Calculations on hafnon (HfO₄Si) with Boltzmann equation in r2SCAN yield a share of the lattice thermal conductivity that is tunnelling between modes at 600 K by the Boltzmann equation in r2SCAN of 5.00 %, a ratio of the best direction's lattice thermal conductivity to the worst's at 600 K by the Boltzmann equation in r2SCAN of 1.14, a lattice thermal conductivity in its worst direction at 600 K by the Boltzmann equation in r2SCAN of 9.06 W/(m K), a mean width of the phonons, as a share of their frequency, at 600 K by the Boltzmann equation in r2SCAN of 2.10 % and a mean lattice thermal conductivity in r2SCAN at 600 K of 9.5 W/(m K).

With Boltzmann equation in r2SCAN, we obtain for Ca₆O₈Zr [Fm3̄m, no. 225] a share of the lattice thermal conductivity that is tunnelling between modes at 600 K by the Boltzmann equation in r2SCAN of 15.40 %, a ratio of the best direction's lattice thermal conductivity to the worst's at 600 K by the Boltzmann equation in r2SCAN of 1.00, a lattice thermal conductivity in its worst direction at 600 K by the Boltzmann equation in r2SCAN of 3.75 W/(m K), a mean width of the phonons, as a share of their frequency, at 600 K by the Boltzmann equation in r2SCAN of 4.69 % and a mean lattice thermal conductivity in r2SCAN at 600 K of 3.75 W/(m K).

With Boltzmann equation in r2SCAN, we obtain for Hf₃O₁₂Sc₄ [P1̄, no. 2] a share of the lattice thermal conductivity that is tunnelling between modes at 600 K by the Boltzmann equation in r2SCAN of 52.00 %, a ratio of the best direction's lattice thermal conductivity to the worst's at 600 K by the Boltzmann equation in r2SCAN of 1.20, a lattice thermal conductivity in its worst direction at 600 K by the Boltzmann equation in r2SCAN of 1.79 W/(m K), a mean width of the phonons, as a share of their frequency, at 600 K by the Boltzmann equation in r2SCAN of 7.30 % and a mean lattice thermal conductivity in r2SCAN at 600 K of 1.94 W/(m K).

With Boltzmann equation in r2SCAN, we obtain for Al₁₀MgO₁₆ [R3m, no. 160] a share of the lattice thermal conductivity that is tunnelling between modes at 600 K by the Boltzmann equation in r2SCAN of 15.00 %, a ratio of the best direction's lattice thermal conductivity to the worst's at 600 K by the Boltzmann equation in r2SCAN of 1.11, a lattice thermal conductivity in its worst direction at 600 K by the Boltzmann equation in r2SCAN of 10.66 W/(m K), a mean width of the phonons, as a share of their frequency, at 600 K by the Boltzmann equation in r2SCAN of 1.90 % and a mean lattice thermal conductivity in r2SCAN at 600 K of 11.4 W/(m K).

Calculations on Ca₃Ga₄O₉ [Cmm2, no. 35] with Boltzmann equation in r2SCAN yield a share of the lattice thermal conductivity that is tunnelling between modes at 600 K by the Boltzmann equation in r2SCAN of 59.00 % and a mean width of the phonons, as a share of their frequency, at 600 K by the Boltzmann equation in r2SCAN of 6.50 %.

With Boltzmann equation in r2SCAN, we obtain for MgZr2O5 [Cmcm] a share of the lattice thermal conductivity that is tunnelling between modes at 600 K by the Boltzmann equation in r2SCAN of 14.83 %, a ratio of the best direction's lattice thermal conductivity to the worst's at 600 K by the Boltzmann equation in r2SCAN of 1.27, a lattice thermal conductivity in its worst direction at 600 K by the Boltzmann equation in r2SCAN of 4.01 W/(m K), a mean width of the phonons, as a share of their frequency, at 600 K by the Boltzmann equation in r2SCAN of 6.23 % and a mean lattice thermal conductivity in r2SCAN at 600 K of 4.64 W/(m K).

Calculations on La₂O₄Sr [Fd3̄m, no. 227] with Boltzmann equation in r2SCAN yield a share of the lattice thermal conductivity that is tunnelling between modes at 600 K by the Boltzmann equation in r2SCAN of 10.90 %, a ratio of the best direction's lattice thermal conductivity to the worst's at 600 K by the Boltzmann equation in r2SCAN of 1.00, a lattice thermal conductivity in its worst direction at 600 K by the Boltzmann equation in r2SCAN of 3.86 W/(m K), a mean width of the phonons, as a share of their frequency, at 600 K by the Boltzmann equation in r2SCAN of 5.95 % and a mean lattice thermal conductivity in r2SCAN at 600 K of 3.86 W/(m K).

With Boltzmann equation in r2SCAN, we obtain for YAlO3 [Pnma] a share of the lattice thermal conductivity that is tunnelling between modes at 600 K by the Boltzmann equation in r2SCAN of 16.49 %, a ratio of the best direction's lattice thermal conductivity to the worst's at 600 K by the Boltzmann equation in r2SCAN of 1.22, a lattice thermal conductivity in its worst direction at 600 K by the Boltzmann equation in r2SCAN of 4.97 W/(m K), a mean width of the phonons, as a share of their frequency, at 600 K by the Boltzmann equation in r2SCAN of 3.41 % and a mean lattice thermal conductivity in r2SCAN at 600 K of 5.62 W/(m K).

Calculations on CaHfO₃ [R3c, no. 161] with Boltzmann equation in r2SCAN yield a share of the lattice thermal conductivity that is tunnelling between modes at 600 K by the Boltzmann equation in r2SCAN of 13.19 %, a ratio of the best direction's lattice thermal conductivity to the worst's at 600 K by the Boltzmann equation in r2SCAN of 1.01, a lattice thermal conductivity in its worst direction at 600 K by the Boltzmann equation in r2SCAN of 4.11 W/(m K), a mean width of the phonons, as a share of their frequency, at 600 K by the Boltzmann equation in r2SCAN of 4.50 % and a mean lattice thermal conductivity in r2SCAN at 600 K of 4.14 W/(m K).

With Boltzmann equation in r2SCAN, we obtain for calcium ferrite-type Al₂MgO₄ [Pnma, no. 62] a share of the lattice thermal conductivity that is tunnelling between modes at 600 K by the Boltzmann equation in r2SCAN of 30.32 %, a ratio of the best direction's lattice thermal conductivity to the worst's at 600 K by the Boltzmann equation in r2SCAN of 2.41, a lattice thermal conductivity in its worst direction at 600 K by the Boltzmann equation in r2SCAN of 3.48 W/(m K), a mean width of the phonons, as a share of their frequency, at 600 K by the Boltzmann equation in r2SCAN of 4.16 % and a mean lattice thermal conductivity in r2SCAN at 600 K of 5.25 W/(m K).

With Boltzmann equation in r2SCAN, we obtain for AlO₆Sc₃ [R3̄, no. 148] a share of the lattice thermal conductivity that is tunnelling between modes at 600 K by the Boltzmann equation in r2SCAN of 14.00 %, a ratio of the best direction's lattice thermal conductivity to the worst's at 600 K by the Boltzmann equation in r2SCAN of 1.15, a lattice thermal conductivity in its worst direction at 600 K by the Boltzmann equation in r2SCAN of 7.43 W/(m K), a mean width of the phonons, as a share of their frequency, at 600 K by the Boltzmann equation in r2SCAN of 2.70 % and a mean lattice thermal conductivity in r2SCAN at 600 K of 8.16 W/(m K).

Calculations on ZrSi2O6 [C2/c] with Boltzmann equation in r2SCAN yield a share of the lattice thermal conductivity that is tunnelling between modes at 600 K by the Boltzmann equation in r2SCAN of 12.82 %, a ratio of the best direction's lattice thermal conductivity to the worst's at 600 K by the Boltzmann equation in r2SCAN of 1.69, a lattice thermal conductivity in its worst direction at 600 K by the Boltzmann equation in r2SCAN of 3.55 W/(m K), a mean width of the phonons, as a share of their frequency, at 600 K by the Boltzmann equation in r2SCAN of 2.71 % and a mean lattice thermal conductivity in r2SCAN at 600 K of 4.43 W/(m K).